Calculated properties

formula, system, theory, remark, result
α-cristobalite SiO2(101) slab with single (Q3) silanols at a coverage of 4.9 nm⁻², "C atom (in C3H9NSi; bonded to 3 H and Si) of the adsorbed product of the step O-SiMe2(NMe2)* + H → O-SiMe(NMe2)* + CH4 (earlier: SiMe2(NMe2)2 binds at O-H and loses NMe2 as HNMe2), surface concentration Γ = 0.61 nm⁻²", HSE06 ΔSCF on r²SCAN+rVV10 geometries, "its lab check passed, but had no case like this; the product may have lower forms", C 1s core-electron binding energy (CEBE) from the adsorbate-free substrate's vacuum level on a scale anchored to one measured line 289.95 eV
gas-phase dissociative ionization e⁻ + ZnMe(NSi2H6) → Zn(NSi2H6) + CH3⁺ + 2 e⁻, -, r²SCAN-D4//ωB97X-D3(BJ), not checked against measurements, thermodynamic threshold (T = 0 K) 13.20 eV
dissociation C6H6O3 ⇌ C6H5O3⁻ + H⁺ in water, "ligand, in any protonation state: maltolate", ωB97M-V/SMD//B3LYP-D4 with 12 explicit outer waters plus a DLPNO-CCSD(T) correction found without them, the method's mean absolute error on like measurements is 1.0 log units, pKa value at 25 °C 7.9
single Sb atom on free-standing graphene with a six-atom vacancy (one ring removed) whose 6 edge atoms are substituted by N, -, r²SCAN+rVV10, this method missed its lab check, "maximum binding energy over all sites, relative to the free atom (positive = bound) 3.77 eV; energy change on moving one Sb atom from the bulk to its most stable site -0.98 eV; ΔE_min (ref. adatom on pristine sheet) -3.60 eV"
carbon–iron neutral-atom pair in isolation, "classical trajectories on the repulsive branch of the lowest potential curve found, at the stated c.m. energy", scalar-relativistic LDA, not checked against measurements, momentum transfer cross-section σmt at a collision energy of 100 eV 1.73 Å²; momentum transfer cross-section σmt at a collision energy of 300 eV 1.04 Å²; momentum transfer cross-section σmt at a collision energy of 1000 eV 0.487 Å²; momentum transfer cross-section σmt at a collision energy of 3000 eV 0.200 Å²
"substrate-free ultrathin HfO2 film (polar orthorhombic Pmn21 parent phase, (110) orientation, 5 cation layers)", "planes indexed in a 3.4 × 5.1 × 3.8 Å lattice, strained by -1.5% along both in-plane axes, bare surfaces", r²SCAN+rVV10, not checked against measurements, "bulk in-plane stress parallel to the 7.12 Å cell axis at the film's strain (negative if compressive) -5.87 GPa; yy component of the bulk stress tensor at equal strain (x along the 7.12 Å cell vector, z along the film normal, positive for tension) -4.95 GPa; absolute in-plane shear stress of the equally strained bulk along the 7.12 Å lattice vector 0.92 GPa; tensile (+) or compressive (−) surface stress along the cell's 7.12 Å axis 5.32 N/m; surface stress f⊥ (perpendicular to the 7.12 Å cell edge, positive for tension) 4.63 N/m; absolute shear surface stress along the 7.12 Å lattice vector 0.66 N/m"
"P-doped 3C-SiC (F-43m, 7.6×10²⁰ cm⁻³, 1.56% of Si sites substituted)", "periodic dopants in charge state q = 0, undoped lattice parameters from r2SCAN", r2SCAN meta-GGA, the same calculation in HSE06 missed its lab check, change in optical m* on switching on spin-orbit coupling for the pristine host in the rigid-band approximation (RBA) at the same n-type carrier density 0.0 %
amorphous In-Ga-Zn-O (In:Ga:Zn = 3:2:1), "O atom (bonded to 4 In; 3.21 Å from the defect) at interstitial H (charge -1; as H on metal; nearest metals In at 1.9 Å, In at 2.0 Å, Ga at 2.8 Å, Ga at 3.0 Å and In at 3.5 Å)", LAK on r²SCAN geometries, such values missed their lab check; a learned potential made the glass; the structure isn't a minimum in HSE06; usually not the lowest form at this charge, ¹⁷O quadrupole coupling C_Q (eQV_zz/h) 2.91 MHz